Computed values

* cerium-doped ZrO2 in the polar Pca2_1 phase, Ce on 12.5% of cation sites, (001) film, biaxial strain ε = 0%, one quasi-random cation arrangement in a Zr28Ce4O64 cell: r2SCAN+rVV10 (remark: not checked against measurements) mean static permittivity (at fixed strain) 28.0, static permittivity normal to the film (at fixed strain) 31.6, mean optical permittivity 5.31, static permittivity along the long axis a (at fixed strain) 23.3, static permittivity along b (at fixed strain) 28.9, static permittivity along the polar axis c (at fixed strain) 31.6
* titanium-doped ZrO2, monoclinic P21/c polymorph, 6.25% cation-site doping, epitaxially strained to the (111) plane of the polar phase at +3% biaxial strain, in its own lowest-energy orientation, single Zr30Ti2O64 SQS: r2SCAN+rVV10 (remark: not checked against measurements) mean static permittivity (at fixed strain) 23.1, static permittivity normal to the film (at fixed strain, with its long axis at about 55° to the film's normal, its twofold axis at about 55° to the film's normal and the normal within its obtuse angle) 23.4, mean optical permittivity 5.13, lowest principal static permittivity (at fixed strain) 18.2, middle principal static permittivity (at fixed strain) 24.4, highest principal static permittivity (at fixed strain) 26.8
* anatase-type TiO2 with Ti-site co-doping by 1 Sc and 1 Sb per 8 formula units, single-domain Cm phase, lowest-energy configuration sampled, clamped at its stress-free lattice, 0 K, parent anatase axes ordered a ≤ b: LDA (remark: the same calculation in r2SCAN+rVV10 missed its lab check; functionals disagree over twofold along one direction; the cell is polar, so this may be a frozen ferroelectric's response) mean static permittivity 47.4, static permittivity along a 72.3, static permittivity along b 49.4, static permittivity along c 20.7
* tetragonal (P42/nmc) HfO2 with Al on 6.25% of the cation sites and Ta on 6.25% of the cation sites, clamped to the polar phase's (001) plane at 0% biaxial strain, in its own lowest orientation, one quasi-random Hf28Al2Ta2O64 cell: r2SCAN+rVV10 (remark: this method missed its lab check; the tetragonal cell is distorted, and is tetragonal only on average) mean static permittivity (at fixed strain) 24.5, static permittivity normal to the film (at fixed strain, with its fourfold axis in the film's plane) 30.6, lowest principal static permittivity (at fixed strain) 16.1, middle principal static permittivity (at fixed strain) 26.7, highest principal static permittivity (at fixed strain) 30.7
* tetragonal (P42/nmc) ZrO2 with Sr on 6.25% of the cation sites and compensating vacancies on 3.12% of the O sites, stress-free, one quasi-random Zr30Sr2O62 cell: r2SCAN (remark: the same calculation in r2SCAN+rVV10 missed its lab check; functionals disagree widely) mean static permittivity (at fixed strain) 70.9, lowest principal static permittivity (at fixed strain) 24.4, middle principal static permittivity (at fixed strain) 55.3, highest principal static permittivity (at fixed strain) 132.9
* P21/c ZrO2 with 6.25% of the cations replaced by Ga and 6.25% by V, fully relaxed Zr28Ga2V2O64 supercell, one special quasi-random structure: HSE06 mean static permittivity (at fixed strain) 21.4, lowest principal static permittivity (at fixed strain) 16.5, middle principal static permittivity (at fixed strain) 23.1, highest principal static permittivity (at fixed strain) 24.7
* perovskite (CaTiO3)_8 cell with 2 H inserted interstitially and 1 of the Ca sites left empty, lowest-energy config. found, stress = 0, SG P1, pseudocubic a ≤ b ≤ c, single domain, 0 K, const. strain: r2SCAN+rVV10 with PBEsol's Born charges and ε∞ (remark: this method missed its lab check; the cell is polar, so this may be a frozen ferroelectric's response; r2SCAN+rVV10 overestimates undoped CaTiO3's permittivity) mean static permittivity 86.5, static permittivity along a 138, static permittivity along b 82.5, static permittivity along c 39.0
* P21/c HfO2 with 6.25% of the cations replaced by In and 6.25% by Nb, fully relaxed Hf28In2Nb2O64 supercell, one special quasi-random structure: PBEsol mean static permittivity (at fixed strain) 19.3, lowest principal static permittivity (at fixed strain) 15.6, middle principal static permittivity (at fixed strain) 20.2, highest principal static permittivity (at fixed strain) 22.1
* HfO2 in the tetragonal P42/nmc phase, in-plane lattice fixed to the polar phase's (101) plane at +3% biaxial strain, most stable orientation of this phase: PBEsol (remark: the same calculation in r2SCAN+rVV10 missed its lab check; the tetragonal cell is distorted, and is tetragonal only on average) mean static permittivity (at fixed strain) 26.1, static permittivity normal to the film (at fixed strain, with its fourfold axis at about 45° to the film's normal) 23.9, lowest principal static permittivity (at fixed strain) 19.6, middle principal static permittivity (at fixed strain) 27.8, highest principal static permittivity (at fixed strain) 31.0
* monoclinic (P21/c) HfO2 with Ti on 3.12% of the cation sites, stress-free, one quasi-random Hf31TiO64 cell: PBEsol mean static permittivity (at fixed strain) 18.9, lowest principal static permittivity (at fixed strain) 15.3, middle principal static permittivity (at fixed strain) 19.5, highest principal static permittivity (at fixed strain) 21.8
* Ga/Ta co-substituted rutile TiO2 (1 Ga and 1 Ta per 16 f.u., each replacing one Ti), lowest arrangement found, stress-free, space group Fmmm, the ideal rutile cell's axes a ≤ b, single domain at 0 K and fixed strain: r2SCAN+rVV10 with PBEsol's Born charges and ε∞ (remark: this method missed its lab check; functionals disagree over twofold along one direction; undoped rutile TiO2 comes out much too soft) mean static permittivity 299, static permittivity along a 292, static permittivity along b 292, static permittivity along c 314
* polar orthorhombic ZrO2 (space group Pca2_1) with 6.25% of the cations replaced by La and 3.12% by Mo, fully relaxed Zr29La2MoO64 supercell, one special quasi-random structure: LDA mean static permittivity (at fixed strain) 27.3, static permittivity along the long axis a (at fixed strain) 22.9, static permittivity along b (at fixed strain) 29.9, static permittivity along the polar axis c (at fixed strain) 29.1
* o-ZrO2 (Pca2₁, polar), (101) film, εxx = εyy = 0%: r2SCAN+rVV10 (remark: not checked against measurements) mean static permittivity (at fixed strain) 25.0, static permittivity normal to the film (at fixed strain) 24.1, mean optical permittivity 5.06, static permittivity along the long axis a (at fixed strain) 21.4, static permittivity along b (at fixed strain) 26.9, static permittivity along the polar axis c (at fixed strain) 26.7
* tetragonal (P42/nmc) ZrO2 with Ge on 9.38% of the cation sites, stress-free, one quasi-random Zr29Ge3O64 cell: r2SCAN+rVV10 (remark: this method missed its lab check; the cell is held, and may deform if free) mean static permittivity (at fixed strain) 37.1, lowest principal static permittivity (at fixed strain) 19.3, middle principal static permittivity (at fixed strain) 42.4, highest principal static permittivity (at fixed strain) 49.8
* O-deficient orthorhombic Pca2_1 ZrO2 with uncompensated vacancies on 1.56% of the O sites, (111) film, biaxial misfit strain 0%, Zr32O63 computational cell: r2SCAN (remark: not checked against measurements) mean static permittivity (at fixed strain) 25.8, static permittivity normal to the film (at fixed strain) 25.9, mean optical permittivity 5.25, static permittivity along the long axis a (at fixed strain) 22.0, static permittivity along b (at fixed strain) 27.8, static permittivity along the polar axis c (at fixed strain) 27.6
* Lu-doped polar orthorhombic HfO2 (Pca2₁) with Lu on 18.8% of cation sites and charge-compensating vacancies on 4.69% of O sites, fully relaxed Hf26Lu6O61 supercell, one special quasi-random structure: PBEsol (remark: the polar phase is strongly distorted; a more distorted form of the stress-free polar phase is lower) mean static permittivity (at fixed strain) 25.1, static permittivity along the long axis a (at fixed strain) 21.2, static permittivity along b (at fixed strain) 25.7, static permittivity along the polar axis c (at fixed strain) 28.4
* HfO2 (polar orthorhombic, Pca2_1) co-doped with La on 3.12% and Sc on 3.12% of cation sites, with charge-compensating vacancies on 1.56% of the O sublattice, fully relaxed Hf30LaScO63 supercell, one special quasi-random structure: r2SCAN mean static permittivity (at fixed strain) 22.1, static permittivity along the long axis a (at fixed strain) 19.9, static permittivity along b (at fixed strain) 23.3, static permittivity along the polar axis c (at fixed strain) 23.2
* gadolinium-doped HfO2, monoclinic P21/c polymorph, 6.25% cation-site substitution, 1.56% of O sites vacant as compensation, epitaxially strained to the (001) plane of the polar phase at +3% biaxial strain, in its own lowest-energy orientation, single Hf30Gd2O63 SQS: PBEsol (remark: not checked against measurements) mean static permittivity (at fixed strain) 18.5, static permittivity normal to the film (at fixed strain, with its long axis in the film's plane and its twofold axis in the film's plane) 20.3, mean optical permittivity 4.86, lowest principal static permittivity (at fixed strain) 16.1, middle principal static permittivity (at fixed strain) 19.1, highest principal static permittivity (at fixed strain) 20.3
* P42/nmc tetragonal Hf0.5Zr0.5O2, Ba on 3.12% of cation sites, compensating O vacancies on 1.56% of O sites, epitaxially strained to the (001) plane of the polar phase at +2% biaxial strain, in its own lowest-energy orientation, single Zr16Hf15BaO63 SQS: r2SCAN+rVV10 (remark: this method missed its lab check; the tetragonal cell is distorted, and is tetragonal only on average) mean static permittivity (at fixed strain) 35.5, static permittivity normal to the film (at fixed strain, with its fourfold axis in the film's plane) 41.9, lowest principal static permittivity (at fixed strain) 22.5, middle principal static permittivity (at fixed strain) 38.6, highest principal static permittivity (at fixed strain) 45.4
* Er-substituted anatase TiO2 with 2 Er on the Ti sublattice and 1 vacancy on the O sublattice per 16 f.u., lowest-energy arrangement identified, zero stress, space group P1, ideal anatase setting with a ≤ b, monodomain, clamped (constant-strain) response at 0 K: r2SCAN+rVV10 with PBEsol's Born charges and ε∞ (remark: this method missed its lab check; the anatase cell is probably only metastable; functionals disagree on whether it's polar; the cell is polar, so this may be a frozen ferroelectric's response) mean static permittivity 43.1, static permittivity along a 47.5, static permittivity along b 57.6, static permittivity along c 24.3
* cerium-doped ZrO2 in the polar Pca2_1 phase, Ce on 6.25% of cation sites, (001) film, biaxial strain ε = +2%, one quasi-random cation arrangement in a Zr30Ce2O64 cell: r2SCAN+rVV10 (remark: not checked against measurements) mean static permittivity (at fixed strain) 28.9, static permittivity normal to the film (at fixed strain) 30.7, mean optical permittivity 5.18, static permittivity along the long axis a (at fixed strain) 23.4, static permittivity along b (at fixed strain) 32.5, static permittivity along the polar axis c (at fixed strain) 30.7
* ZrO2 (polar orthorhombic, Pca2_1) co-doped with La on 3.12% and Ga on 3.12% of cation sites, with charge-compensating vacancies on 1.56% of the O sublattice, fully relaxed Zr30LaGaO63 supercell, one special quasi-random structure: LDA mean static permittivity (at fixed strain) 24.9, static permittivity along the long axis a (at fixed strain) 22.1, static permittivity along b (at fixed strain) 26.0, static permittivity along the polar axis c (at fixed strain) 26.7
* oxygen-deficient Ga-doped rutile TiO2 (4 Ti-site Ga and 2 O vacancies in 8 f.u.), lowest-energy configuration found, relaxed to zero stress, space group P1, ideal rutile axes with a ≤ b, single domain at 0 K and constant strain: PBEsol (remark: the same calculation in r2SCAN+rVV10 missed its lab check; the rutile cell is probably only metastable; undoped rutile TiO2 comes out much too soft) mean static permittivity 29.1, static permittivity along a 32.1, static permittivity along b 31.6, static permittivity along c 23.5
* polar orthorhombic (Pca21) ZrO2 with Cr on 12.5% of the cation sites and compensating vacancies on 3.12% of the O sites, stress-free, one quasi-random Zr28Cr4O62 cell: LDA mean static permittivity (at fixed strain) 24.8, static permittivity along the long axis a (at fixed strain) 21.5, static permittivity along b (at fixed strain) 25.3, static permittivity along the polar axis c (at fixed strain) 27.7
* Be-doped rock-salt MgO (4 Be replacing Mg in 16 formula units), one quasi-random cell, (001) film clamped to the lattice of VN, space group P1, pseudocubic axes a ≤ b, single domain at 0 K and fixed strain: r2SCAN+rVV10 with PBEsol's Born charges and ε∞ (remark: this method missed its lab check; r2SCAN+rVV10 misses the rise in permittivity seen in real (Be,Mg)O films) mean static permittivity 9.67, static permittivity normal to the film 11.2, static permittivity along a 8.60, static permittivity along b 9.13, static permittivity along c 11.3
* P21/c phase of Hf0.5Zr0.5O2, epitaxially strained to the (001) plane of the polar phase at -3% biaxial strain, in its own lowest-energy orientation, single Hf16Zr16O64 SQS: r2SCAN+rVV10 (remark: not checked against measurements) mean static permittivity (at fixed strain) 17.4, static permittivity normal to the film (at fixed strain, with its long axis along the film's normal and its twofold axis in the film's plane) 15.0, mean optical permittivity 4.78, lowest principal static permittivity (at fixed strain) 14.7, middle principal static permittivity (at fixed strain) 18.1, highest principal static permittivity (at fixed strain) 19.2
* cerium-doped HfO2, monoclinic P21/c polymorph, 6.25% cation-site doping, fully relaxed Hf30Ce2O64 supercell, one special quasi-random structure: HSE06 mean static permittivity (at fixed strain) 17.8, lowest principal static permittivity (at fixed strain) 15.2, middle principal static permittivity (at fixed strain) 18.2, highest principal static permittivity (at fixed strain) 20.0
* P42/nmc tetragonal HfO2, Mg on 6.25% of cation sites, compensating O vacancies on 3.12% of O sites, fully relaxed Hf30Mg2O62 supercell, one special quasi-random structure: r2SCAN (remark: the same calculation in r2SCAN+rVV10 missed its lab check; the tetragonal cell is distorted, and is tetragonal only on average) mean static permittivity (at fixed strain) 40.0, lowest principal static permittivity (at fixed strain) 19.3, middle principal static permittivity (at fixed strain) 32.5, highest principal static permittivity (at fixed strain) 68.2
* gadolinium-doped ZrO2, monoclinic P21/c polymorph, 6.25% cation-site substitution, 1.56% of O sites vacant as compensation, epitaxially strained to the (001) plane of the polar phase at +2% biaxial strain, in its own lowest-energy orientation, single Zr30Gd2O63 SQS: PBEsol (remark: not checked against measurements) mean static permittivity (at fixed strain) 20.2, static permittivity normal to the film (at fixed strain, with its long axis in the film's plane and its twofold axis in the film's plane) 22.7, mean optical permittivity 5.19, lowest principal static permittivity (at fixed strain) 17.4, middle principal static permittivity (at fixed strain) 20.6, highest principal static permittivity (at fixed strain) 22.7
* perovskite-phase SrTiO3 with Zr occupying 1 of the Ti sites in 4 formula units, fully strained (001) film on SrVO3, space group P4, axes apc ≤ bpc, single domain, T = 0 K, fixed strain: LDA (remark: the same calculation in r2SCAN+rVV10 missed its lab check; for one orientation of the dopants; the cell is polar, so this may be a frozen ferroelectric's response; omits the quantum motion that keeps real SrTiO3 non-polar) mean static permittivity 49.9, static permittivity normal to the film 40.1, static permittivity along a 54.7, static permittivity along b 54.7, static permittivity along c 40.1
* rutile-phase TiO2, (100) film clamped to the lattice of SnO2, space group Pnn2, the ideal rutile cell's axes, single domain at 0 K and fixed strain: r2SCAN+rVV10 with PBEsol's Born charges and ε∞ (remark: this method missed its lab check; the cell is polar, so this may be a frozen ferroelectric's response; undoped rutile TiO2 comes out much too soft) mean static permittivity 52.9, static permittivity normal to the film 52.1, static permittivity along a 52.1, static permittivity along b 75.9, static permittivity along c 30.7
* tetragonal HfO2 (P42/nmc) doped with nitrogen on 3.12% of the anion sites, charge-balanced by oxygen vacancies on 1.56% of the O sites, Hf32O61N2 cell, energetically most favorable orientation of this phase when held to the polar phase's (111) plane at +2% equibiaxial strain: LDA (remark: the same calculation in r2SCAN+rVV10 missed its lab check; the tetragonal cell is distorted, and is tetragonal only on average) mean static permittivity (at fixed strain) 26.8, static permittivity normal to the film (at fixed strain, with its fourfold axis at about 55° to the film's normal) 24.6, lowest principal static permittivity (at fixed strain) 20.7, middle principal static permittivity (at fixed strain) 28.7, highest principal static permittivity (at fixed strain) 31.0